First-principles data

YLuIn2Al4 [P4/mmm] by MACE-MPA-0 (machine-learned potential) -> incompressibility 64 GPa
hexagonal SrNbB₄ [P6/mmm, no. 191] by DFT-PBEsol -> ρ 5.646 g/cm3, mean nearest-neighbour (NN) spacing 2.089 Å, lattice parameter a 3.120 Å, unit-cell parameter c 7.807 Å, ⟨d⟩ from the Sr site to its 12 NNs 2.890 Å
triclinic ZrVMo₂N₄ [P1̄, no. 2] by hybrid DFT (HSE06) (remark: doubtful: it includes the strain energy of another functional's geometry) -> ΔH_f -0.8 eV/atom
tetragonal TiTa₃Nb₂Ru₆ [P4mm, no. 99] by DFT (r2SCAN) -> volume 16 Å³ per atom